{"formula": "3C-SiC", "sg": "F-43m", "case": "Zn on Si's site, 3C polytype, charge -1, spin 1/2, about C3v symmetry, nucleus: C with 3 Si at 1.86 Å and 1 Zn at 2.19 Å, with the most spin", "xc": "r²SCAN on HSE06 geometries", "remark": "in a test radical the isotropic part was over 25% off the all-electron value", "isotropic ¹³C hyperfine coupling constant [MHz]": 85.1, "b(¹³C) (where A∥ = a + 2b) [MHz]": 46.2}
{"formula": "reaction Ru(CO)5(g) + 2 Al(C2H5)3(g) → RuAl2(s) + 6 C2H4(g) + 5 CO(g) + 3 H2(g), per Ru(CO)5 consumed", "xc": "r²SCAN+rVV10//rev-vdW-DF2", "remark": "this method missed its lab check, putting depositions too far uphill", "E_elec(products) − E_elec(reactants) [eV]": 7.29, "reaction free energy at 200 °C with each gas at 1 bar [eV]": -0.64, "reaction free energy at 300 °C with each gas at 1 bar [eV]": -2.06, "reaction free energy at 400 °C with each gas at 1 bar [eV]": -3.47}
{"formula": "intermediate for Si-N bond breaking in wet etching of SiBN by aqueous HF2⁻ (cluster model Si(NH2)3-NHBH2)", "case": "3 further explicit waters, etchant at 1 mol/L, associative path; at this point: adduct", "xc": "ωB97M-V/SMD//B3LYP-D4", "Wiberg bond index (WBI) for the Si-N bond to the departing group": 0.59, "partial charge on the central Si from IAO population analysis [e]": 1.74, "IAO charge on the leaving N [e]": -0.92, "Wiberg bond order of the new Si–F bond": 0.32}
{"formula": "2H-phase WS2 (P63/mmc) with 4.17% Fe-for-W substitution (dopant concentration 7.7×10²⁰ cm⁻³)", "case": "bulk layered solid, neutral supercell doping, frozen undoped r2SCAN+rVV10 lattice, site point group -6m2, scalar-relativistic (no SOC)", "xc": "TASK on r²SCAN+rVV10 geometries", "remark": "not checked against measurements; another form is close in energy, and other methods may prefer it", "energy shift of the bottom of the conduction band on doping, with the cores of the host atoms lined up [eV]": 0.045, "Bloch spectral weight of the CB edge [%]": 86, "projection of the CBM state onto Fe [%]": 9.4, "Ec(minority spin) − Ec(majority spin) [eV]": -0.111}
{"formula": "homogeneous gas reaction in which RuH(O)F3 and AlH3 swap ligands to yield RuH2(O)F2 and AlH2F", "xc": "CCSD(T)//ωB97X-D3(BJ)", "remark": "not checked against measurements; a species has a lower, rearranged form", "enthalpy of reaction at 298 K [kJ/mol]": -233.5}
{"formula": "La2O3 (0001) (hexagonal, hydroxylated, 10.0 OH/nm²)", "case": "reaction O-Ti(NMe2)3* + H2O → O-Ti(NMe2)2(OH)* + HNMe2 (co-reactant's ligand exchange; following O-H* + Ti(NMe2)4 → O-Ti(NMe2)3* + HNMe2; the grafted Ti is bonded to one O and one OH of the surface), surface cell area 1.20 nm²", "xc": "rev-vdW-DF2//r²SCAN+rVV10", "remark": "r2SCAN+rVV10 missed its lab check on barriers; the barrier may be largely the molecule's release from another site", "activation barrier, largest rise from a minimum to a saddle [eV]": 0.09, "energy of the transition state above the separated reactants [eV]": -0.50, "reverse barrier from the adsorbed products [eV]": 0.13, "overall activation energy, largest rise from any state to a later one, with desorption included [eV]": 0.14}
{"formula": "CoCp2 adsorbed on bare wurtzite ZnO(10-10)", "case": "coverage 0.75 per nm², intact", "xc": "r²SCAN+rVV10", "remark": "the gap nearly closes, so it's sensitive to the cell and method", "distortion energy of the surface on adsorption [eV]": 0.21, "molecular deformation energy on adsorption [eV]": 0.07, "adsorbate-surface interaction energy E_int at the adsorbed geometry [eV]": -1.58, "non-local van der Waals contribution to the adsorption energy [eV]": -0.46}
{"formula": "a-GaZnO (Ga:Zn = 1:1)", "case": "O atom (neighbours Zn at 1.98 Å (which has 4 O), Zn at 1.98 Å (4 O), Zn at 2.01 Å (4 O), Zn at 2.03 Å (4 O); 2.69 Å from the defect) at an O vacancy (charge +2; the missing O was bonded to 1 Ga and 2 Zn; nearest metals Zn at 1.9 Å, Ga at 2.4 Å, Zn at 2.4 Å, Ga at 2.7 Å and Zn at 2.8 Å), broadening = 1 eV, energy calibrated to expt. ZnO peak", "xc": "r²SCAN with a full core hole", "remark": "not checked against measurements; a learned potential made the glass", "oxygen K-edge photoabsorption cross section at peak 1 of 3 [Mb]": 1.23, "X-ray absorption cross-section σ at the 2nd of 3 O K-edge peaks [Mb]": 0.64, "maximum cross-section of the 3rd of 3 peaks in the O K-edge absorption spectrum [Mb]": 0.49}
{"formula": "the reaction Al(CH3)2* → Al(CH3)* + CH3* on Al/Ru-terminated RuAl(110)", "xc": "harmonic transition-state theory on r²SCAN+rVV10//rev-vdW-DF2", "remark": "the same calculation in rev-vdW-DF2 missed its lab check on barriers; no saddle, as the path falls straight to the products; the slab's lower magnetic state isn't used", "log10(k1/s⁻¹), forward step, T = 200 °C": 12.2, "log10(k1/s⁻¹), forward step, T = 300 °C": 12.2, "log10(k1/s⁻¹), forward step, T = 400 °C": 12.2, "log10 of the reverse reaction rate per site in s⁻¹ at unit coverages and 300 °C": 9.9}
{"formula": "reaction NiCp2* → Ni(Cp)* + (Cp)* on Al-terminated Ni2Al3(10-11)", "xc": "rev-vdW-DF2", "remark": "DFT didn't follow the whole path; the saddle is mainly another motion than the bond's breaking", "Ni-C bond length in the transition state (breaking bond) [Å]": 2.16, "absolute value of the transition-state imaginary frequency, frozen slab [cm-1]": 87, "net Bader charge on the adsorbate in the activated complex [e]": -1.79, "zero-point energy contribution to the forward activation barrier [eV]": -0.12}
{"formula": "Si dangling bond (Si_3≡Si•) with added O near the HfSiO4/Si(001) interface", "case": "in the silicon layer, 0.6 Å away from interface 2 with HfSiO4, bottom (001) face", "xc": "r²SCAN", "remark": "one site in one model; the site was built around H, so may be tight; a lower structure may be missing; the passivant also bonds to other atoms; includes a wider rearrangement of the stack; not checked against measurements", "binding energy with respect to atomic O (positive = exothermic binding), q = -1 → -1 [eV]": 6.08, "BE relative to gas-phase atomic O (EF − EV = 0 in Si, positive = favorable binding) [eV]": 5.48, "energy required to remove O as a free atom with EF at the center of the Si bandgap [eV]": 5.86, "energy required to remove O as a free atom with EF at the bottom of the Si conduction band [eV]": 6.08}
{"formula": "monoclinic ZrO2", "sg": "P21/c", "case": "Ti on Zr's site next to a vacancy of O, charge +1, spin 1/2, on the O site with 3 Zr at a mean 2.09 Å, about C1 symmetry, nucleus: O with 1 Ti at 1.95 Å and 2 Zr at 2.11 to 2.17 Å, 1.95 Å from the atom with the most spin", "xc": "PBEsol on HSE06 geometries", "a_iso(¹⁷O) [MHz]": 3.68, "electron–nuclear dipolar coupling constant T for ¹⁷O (A∥ = A_iso + 2T) [MHz]": -1.65, "Voronoi spin population of the atom [electrons]": 0.002}
{"formula": "wurtzite AlN with O on 6.25% of the anion sites and compensating vacancies on 2.08% of the cation sites", "case": "(0001) film at -1% biaxial strain, Al47N45O3 cell", "xc": "r²SCAN+rVV10", "average Bader charge per Al atom [e]": 2.50}
{"formula": "a-GaZnO (Ga:Zn = 1:5)", "case": "Zn atom (with a share of the trapped electrons; neighbours O at 2.01, 2.08 and 2.25 Å; nearest metal Zn at 2.52 Å; 2.78 Å from the defect) at interstitial H (charge -1; as a hydroxyl; nearest metals Zn at 2.5 Å, Zn at 2.5 Å, Zn at 2.8 Å, Zn at 2.9 Å and Ga at 3.0 Å)", "xc": "r²SCAN", "remark": "a learned potential made the glass; metals trap two of the electrons, and in HSE06 such forms are almost never as stable as charge +1; includes a lasting rearrangement of the glass", "number of s electrons gained within the atom's sphere on introducing the defect": 0.07}
{"formula": "amorphous InGaZnO_x (In/Ga/Zn molar ratio 2/3/1)", "case": "O atom (bonded to 2 In, 1 Ga and 1 Zn; 3.31 Å from the defect) at interstitial H (charge +1; as a hydroxyl; nearest metals Ga at 2.4 Å, Ga at 2.7 Å, Ga at 2.7 Å, Ga at 3.4 Å and In at 3.5 Å)", "xc": "r²SCAN", "remark": "not checked against measurements; a learned potential made the glass; without the cell's charged background, about 0.2 eV higher per unit of positive charge; with the core hole its sign may differ", "initial-state O 1s core-level binding energy shift relative to the O average in the defect-free film [eV]": 0.04, "initial-state chemical shift of the O 1s XPS binding energy from the same atom's defect-free value [eV]": 0.13}
{"formula": "single Zn adatom on the Zr(0001) surface", "xc": "PBEsol", "nearest Zr neighbor distance at the minimum-energy binding site [Å]": 2.79, "adatom height at the lowest-energy site, relative to the outermost atom of the clean surface [Å]": 2.02, "adatom local spin magnetic moment, magnitude, by Hirshfeld analysis at the energetically most favorable site [μB]": 0.00, "ΔE(hcp − fcc) [eV]": -0.108}